First-principles data

Task: estimate the DFT (LDA) result for Nd₄Mg₃Co₂ (space group P2/m) (compare: elements) (remark: 4f moments left out).
Answer: largest atomic magnetic moment in the local density approximation 0.00 μB